Simulation summary

3C-SiC (space group F-43m), Ir on Si's site, charge +1, no free-carrier scattering, 1e20 defects/cm³ | HSE06 (partly with r2SCAN force constants) + T-matrix and Boltzmann transport (remark: the same calculation in r2SCAN missed its lab check on dopants that give free carriers; the defect's scattering is probably a little low; from a small supercell, whose images affect the defect strongly) | mean defect scattering rate of 2 THz phonons: 4.8 ns⁻¹ | mean defect scattering rate of 3 THz phonons: 170 ns⁻¹ | mean defect scattering rate of 4 THz phonons: 440 ns⁻¹ | mean defect scattering rate of 6 THz phonons: 63 ns⁻¹ | mean defect scattering rate of 8 THz phonons: 67 ns⁻¹ | mean defect scattering rate of 12 THz phonons: 79 ns⁻¹
β-Si3N4 (space group P63/m), interstitial O, charge -2, no free-carrier scattering, 1e20 defects/cm³ | PBEsol (partly with r2SCAN force constants) + T-matrix and Boltzmann transport (remark: the same calculation in r2SCAN missed its lab check on dopants that give free carriers; the defect's scattering is probably a little low; this method makes the pure crystal's conductivity far too high) | mean defect scattering rate of 2 THz phonons: 0.60 ns⁻¹ | mean defect scattering rate of 3 THz phonons: 6.5 ns⁻¹ | mean defect scattering rate of 4 THz phonons: 12 ns⁻¹ | mean defect scattering rate of 6 THz phonons: 130 ns⁻¹ | mean defect scattering rate of 8 THz phonons: 130 ns⁻¹ | mean defect scattering rate of 12 THz phonons: 120 ns⁻¹
wurtzite AlN, manganese dopant on an aluminum site, charge +2, 2 unpaired electrons, no free-carrier scattering, 1e20 defects/cm³ | PBEsol (partly with r2SCAN force constants) + T-matrix and Boltzmann transport (remark: the same calculation in r2SCAN missed its lab check on dopants that give free carriers; the defect's scattering is probably a little low; leaves out scattering by the defect's spin or reorientation) | mean defect scattering rate of 2 THz phonons: 0.37 ns⁻¹ | mean defect scattering rate of 3 THz phonons: 2.2 ns⁻¹ | mean defect scattering rate of 4 THz phonons: 9.2 ns⁻¹ | mean defect scattering rate of 6 THz phonons: 100 ns⁻¹ | mean defect scattering rate of 8 THz phonons: 95 ns⁻¹ | mean defect scattering rate of 12 THz phonons: 150 ns⁻¹
ZB AsIn, yttrium dopant on an indium site, neutral, 1e20 defects/cm³ | r2SCAN + T-matrix and Boltzmann transport (remark: this method missed its lab check; the host's gap nearly or wholly closes in this functional) | mean defect scattering rate of 0.5 THz phonons: 0.25 ns⁻¹ | mean defect scattering rate of 1 THz phonons: 9.8 ns⁻¹ | mean defect scattering rate of 1.5 THz phonons: 50 ns⁻¹ | mean defect scattering rate of 2 THz phonons: 22 ns⁻¹
rock-salt MgO, lanthanum dopant on a magnesium site, charge +1, no free-carrier scattering, 1e20 defects/cm³ | PBEsol (partly with r2SCAN force constants) + T-matrix and Boltzmann transport (remark: the same calculation in r2SCAN missed its lab check on dopants that give free carriers; the defect's scattering is probably a little low) | mean defect scattering rate of 2 THz phonons: 3.7 ns⁻¹ | mean defect scattering rate of 3 THz phonons: 71 ns⁻¹ | mean defect scattering rate of 4 THz phonons: 370 ns⁻¹ | mean defect scattering rate of 6 THz phonons: 91 ns⁻¹ | mean defect scattering rate of 8 THz phonons: 150 ns⁻¹ | mean defect scattering rate of 12 THz phonons: 250 ns⁻¹
zinc-blende BP, arsenic dopant on a phosphorus site, neutral, 1e20 defects/cm³ | r2SCAN + T-matrix and Boltzmann transport (remark: this method missed its lab check) | mean defect scattering rate of 1.5 THz phonons: 0.076 ns⁻¹ | mean defect scattering rate of 2 THz phonons: 0.26 ns⁻¹ | mean defect scattering rate of 3 THz phonons: 1.8 ns⁻¹ | mean defect scattering rate of 4 THz phonons: 9.7 ns⁻¹ | mean defect scattering rate of 6 THz phonons: 210 ns⁻¹ | mean defect scattering rate of 8 THz phonons: 86 ns⁻¹
zinc-blende AsGa, gadolinium dopant on a gallium site, neutral, 1e20 defects/cm³ | HSE06 (partly with r2SCAN force constants) + T-matrix and Boltzmann transport (remark: the same calculation in r2SCAN missed its lab check; from a small supercell, whose images affect the defect strongly) | mean defect scattering rate of 0.5 THz phonons: 0.20 ns⁻¹ | mean defect scattering rate of 1 THz phonons: 11 ns⁻¹ | mean defect scattering rate of 1.5 THz phonons: 98 ns⁻¹ | mean defect scattering rate of 2 THz phonons: 99 ns⁻¹ | mean defect scattering rate of 3 THz phonons: 56 ns⁻¹ | mean defect scattering rate of 4 THz phonons: 6.6 ns⁻¹
cubic In2O3, silver dopant on an indium site, C2-symmetric In site, neutral, 1e20 defects/cm³ | r2SCAN + T-matrix and Boltzmann transport (remark: this method missed its lab check; the change in the bonds probably reaches beyond the atoms calculated) | mean defect scattering rate of 0.5 THz phonons: 0.015 ns⁻¹ | mean defect scattering rate of 1 THz phonons: 0.21 ns⁻¹ | mean defect scattering rate of 1.5 THz phonons: 1.1 ns⁻¹ | mean defect scattering rate of 2 THz phonons: 3.8 ns⁻¹ | mean defect scattering rate of 3 THz phonons: 18 ns⁻¹ | mean defect scattering rate of 4 THz phonons: 30 ns⁻¹